{"compound": "Co4Ni4Si3Ge", "space_group": "Pm", "system": "+1% uniaxial strain along [010]", "method": "GGA-PBEsol", "DOS within ~0.4 eV of E_F [states/eV per atom]": 0.787}
{"compound": "TiSiO4", "space_group": "Cmmm, no. 65", "system": "-2.25% biaxial strain in the (010) plane, other dimensions held", "method": "GGA-PBE", "strain-induced change in total energy [meV per atom]": 23.05, "mean in-plane stress σ_∥ (positive = tensile) [GPa]": -18.53}
{"compound": "magnesium zinc selenide (MgZn6Se7)", "space_group": "R3m, no. 160", "system": "+0.8% biaxial strain in the (0001) plane", "method": "PET-MAD-S 1.6+D3(BJ) (machine-learned potential)", "strain-induced change in total energy [meV per atom]": 1.117, "mean in-plane stress σ_∥ (positive = tensile) [GPa]": 0.971}
{"compound": "B5P3As2", "space_group": "R3m", "method": "GFN1-xTB (tight binding)", "shear sound speed (polycrystalline) [km s⁻¹]": 5.792, "Debye temperature from elastic constants [K]": 820.2}
{"compound": "lithium tantalum oxide (Li7TaO6)", "space_group": "R3, no. 146", "system": "+4.5% uniaxial strain along [0001], other dimensions held", "method": "LDA", "remark": "doubtful", "hole effective mass m_h* harmonically averaged over directions [m_0]": 1.223}
{"compound": "indium aluminum oxide (InAlO3)", "space_group": "R-3, no. 148", "method": "MACE-MPA-0 (machine-learned potential)", "modulus of rigidity (Hill average) [GPa]": 88.28, "polycrystalline Young's modulus (Hill) [GPa]": 228.7, "C11 [GPa]": 326.1, "C12 [GPa]": 137.0, "C13 [GPa]": 108.2, "C33 [GPa]": 320.2}
{"compound": "indium gallium selenide (InGaSe2)", "space_group": "R3m, no. 160", "method": "HSE06@PBE", "calculated VBM–CBM gap [eV]": 0.78}
{"compound": "barium calcium titanium oxide (BaCaTi2O6)", "space_group": "I-42m, no. 121", "system": "+2.4% biaxial strain in the (100) plane", "method": "GGA-PBEsol", "remark": "doubtful", "strain-induced change in total energy [meV per atom]": 15.11}